Simulation summary

- Hf₂ZrCN₂ (C2, no. 5), chemically ordered, Imm2: r2SCAN electronic density of states near the Fermi level (within about 0.4 eV) 0.248 states/eV per atom
- Ag₅NiSn₂ (Pm, no. 6), under biaxial strain of +1.2% in the (100) plane: PBEsol electronic density of states near the Fermi level (within about 0.4 eV) 0.393 states/eV per atom, energy relative to the unstrained structure 1.928 meV/atom, average in-plane stress (σxx + σyy)/2 (tensile > 0) 1.509 GPa
- Al₆PAs₃Sb₂ (P3m1, no. 156): PBE electronic density of states near the Fermi level (within about 0.4 eV) 0.330 states/eV per atom
- SnSi₃ (P3m1, no. 156): PBEsol electronic density of states near the Fermi level (within about 0.4 eV) 0.175 states/eV per atom
- Ti₇CN₆ (R3̄m, no. 166), -1.2% uniaxial strain parallel to [11̄00]: PBEsol electronic density of states near the Fermi level (within about 0.4 eV) 0.374 states/eV per atom, energy relative to the unstrained structure 2.076 meV/atom, uniaxial stress (tension positive) -5.856 GPa
- Y₃Sc₂AlN₆ (P3m1, no. 156), P3m1 ordering, 7% unlike pairs: PBE electronic density of states near the Fermi level (within about 0.4 eV) 0.036 states/eV per atom, relative energy taking the P3m1 atomic ordering with 29% unlike-species pairs as zero 13.49 meV/atom
- ZrTi₂MoSi₈ (C222, no. 21), -1.2% uniaxial strain parallel to [001]: rev-vdW-DF2 electronic density of states near the Fermi level (within about 0.4 eV) 0.352 states/eV per atom
- TaAsO (P2₁/c, no. 14): AM05 electronic density of states near the Fermi level (within about 0.4 eV) 0.422 states/eV per atom
- Pb₈C₅Ge₃ (Pm, no. 6), at a pressure of 10 GPa: LDA electronic density of states near the Fermi level (within about 0.4 eV) 0.297 states/eV per atom
- NiMoAl₁₀ (P312, no. 149): rSCAN electronic density of states near the Fermi level (within about 0.4 eV) 0.473 states/eV per atom
- FeMgO₂ (C2/m, no. 12): revPBE (remark: not the ground state; doubtful) electronic density of states near the Fermi level (within about 0.4 eV) 0.565 states/eV per atom
- GeSi₃C₃Sn (Pm, no. 6), +1.5% uniaxial deformation along [001], cell otherwise fixed: PW91 electronic density of states near the Fermi level (within about 0.4 eV) 0.091 states/eV per atom